Computed values

DFT (r2SCAN) gives orthorhombic PrEuCuS3 in #62 a shear modulus of 40.3 GPa, a Young modulus of 102 GPa, a Poisson's ratio of 0.26, a ρ_calc of 5.82 g/cm3, a bulk modulus −V(∂P/∂V) of 71.2 GPa and a universal anisotropic index of 0.17.

r2SCAN+U predicts that monoclinic Ba3Mn2Ge4O14 in #5 has an E_VBM − E_VBM(opposite spin) of 0.85 eV and an opposite-spin conduction band edge above the CBM of 1.15 eV.